antiperovskite Mn4N | r²SCAN | lattice constant a: 3.990 Å | density: 6.112 g/cm³ | mean distance to the nearest neighbour: 2.160 Å | mean distance from N to its 6 nearest neighbours: 1.995 Å [experiment: a = 3.871 Å (perovskite, 293 K), density = 6.789 g/cm³ (X-ray density)]
NaSO2Br in P21/m, (010) surface, 11.0 Å film | OFR2 | calculated band gap: 1.65 eV
BeCu2SiSe4 in I-42m, As substituting for Se, 5% As | HISS | calculated widest gap near the Fermi level: 1.038 eV | calculated gap between filled and empty levels: 0.957 eV | net spin moment of the cell: 1 μB | largest spin moment on one atom: 0.250 μB
tetragonal Ti4P5 in I4/m | HSE | density of states within about 0.4 eV of the Fermi level: 0.277 states/eV per atom
rhombohedral In3Ga2AlN6 in R3 | BEEF-vdW | calculated widest gap near the Fermi level: 0.496 eV | calculated gap between filled and empty levels: 0.496 eV
L12 Pt3Ag in Pm-3m, (311) surface, 3.6 Å film | optB88-vdW (remark: doubtful: it includes the strain energy of another functional's geometry) | surface energy: 1.91 J/m²
RhPoBr, neutral Rh vacancy (V_Rh) in a sheet, simulation box of 36 atoms | r²SCAN | net spin moment of the cell: 1 μB | largest spin moment on one atom: 0.360 μB
Al3In2As2Sb3 in Cm | PET-MAD-S 1.6+D3(BJ) (machine-learned potential) | longitudinal speed of sound in a polycrystal: 4.305 km/s | transverse speed of sound in a polycrystal: 2.342 km/s | elastic Debye temperature: 254.7 K
rhombohedral Y6MoO12 in R-3, Ti atom occupying an Y lattice site (Ti_Y), site fraction 1/12 | HSE (remark: doubtful: differences from other cells or methods may come from unequal k-meshes, smearings or other settings) | largest spin moment on one atom: 0.577 μB
orthorhombic Sr2Rh3Sb4 in Fmmm, (001) surface plane, 6.6 Å thick | HSE | density of states within about 0.2 eV of the Fermi level: 0.518 states/eV per atom
IrZnGa4 in I4/mcm, neutral Zn vacancy, 24-atom cell | r²SCAN | mean outward shift of the defect site's first shell of neighbours: -0.129 Å | largest shift of a host atom: 0.218 Å
orthorhombic Ca2RhPdSn4 in Amm2 | optB88-vdW | density of states within about 0.4 eV of the Fermi level: 0.396 states/eV per atom
Au2Ag3Zn6, (001) slab, film thickness ~10 Å, plane indexed on the ordered lattice, Hg replacing the outermost Au atoms | PBEsol+D3(BJ) (remark: doubtful) | density of states within about 0.2 eV of the Fermi level: 0.348 states/eV per atom
hexagonal Ag2PdSn in P-6m2, (11-20) surface plane, 7.5 Å thick | r²SCAN | mean distance to the nearest neighbour: 2.774 Å | distance between the film's outermost nuclei: 7.852 Å | shortest distance between two atoms: 2.609 Å
monoclinic MnIrCl6 in C2 | r2SCAN+rVV10 | energy of formation: -1.07 eV per atom
hexagonal AuGa in P63/mmc, (11-20) surface plane, 9.6 Å thick | r2SCAN+SOC | work function: 4.48 eV
tetragonal Ba2ScPd4Sb3 in P-4m2, neutral Sb vacancy (V_Sb) (4-fold site), simulation box of 30 atoms | r²SCAN | mean outward shift of the defect site's first shell of neighbours: 0.092 Å | largest shift of a host atom: 0.100 Å
RhPd in P3m1, (11-20) surface, 8.1 Å film | GGA-PBEsol | density of states within about 0.2 eV of the Fermi level: 1.711 states/eV per atom
rhombohedral InAl6Sb7 in R3m, neutral Al vacancy (V_Al) (site 6 of 6), 42-atom cell, μi = μi(pure element) | r2SCAN+D3(BJ)-ATM (remark: doubtful: it includes the strain energy of another functional's geometry) | defect formation energy: 3.08 eV
tetragonal ordered MgS0.5Te0.5 in I-42d, neutral Mg vacancy (V_Mg), 32-atom cell, μi = μi(pure element) | PET-MAD-S 1.6+D3(BJ) (machine-learned potential) | defect formation energy: 4.27 eV
orthorhombic Fe2Pt3 in Fdd2, (010) surface plane, 6.5 Å thick | BLYP | work function: 4.14 eV
orthorhombic Nb5Bi in Cmmm, (100) surface plane, 6.9 Å thick | GGA-PBEsol | work function: 4.50 eV
monoclinic KNaZnSe2 in C2/c, (001) surface plane, 8.1 Å thick | HSE12s | calculated smallest direct gap: 2.825 eV
CaCuBi, (110) slab, thickness of about 9 Å, with substitution of the outermost Ca by Ba | GGA-PBEsol | calculated band gap: 0.00 eV
tetragonal MgAgSn in I4/mmm, neutral interstitial B atom (B_i), simulation box of 30 atoms | r2SCAN+SOC | density of states within about 0.4 eV of the Fermi level: 0.343 states/eV per atom
hexagonal ordered Hf0.5Ti0.5N in P63/mmc, neutral antisite Hf on the Ti sublattice (Hf_Ti), simulation box of 32 atoms | LAK | density of states within about 0.4 eV of the Fermi level: 0.103 states/eV per atom
triclinic BaRh2Si9 in P-1, neutral Rh vacancy (V_Rh) (site 1 of 2), simulation box of 48 atoms | r²SCAN | mean outward shift of the defect site's first shell of neighbours: -0.040 Å | largest shift of a host atom: 0.217 Å
hexagonal BaHfAs2 in P63/mmc, (11-20) surface plane, 8.0 Å thick | GGA-PBEsol | calculated smallest direct gap: 0.179 eV
rhombohedral ZnAlAsS in R3m, (11-20) surface plane, 3.9 Å thick | r2SCAN+rVV10 (remark: doubtful: it includes the strain energy of another functional's geometry) | surface energy: 0.65 J/m²
trigonal Sn4PtS10 in P-3m1, neutral Sn vacancy (V_Sn) (site 1 of 2), simulation box of 45 atoms | r2SCAN+D3(BJ) | mean outward shift of the defect site's first shell of neighbours: 0.058 Å | largest shift of a host atom: 0.943 Å
orthorhombic Sc2CuS in Cmcm, (001) surface plane, 11.2 Å thick | GGA-PBEsol | surface energy: 1.42 J/m²
tetragonal MgPd5Ag4 in P4/mmm | GGA-PBEsol | volume: 15.6 Å³ per atom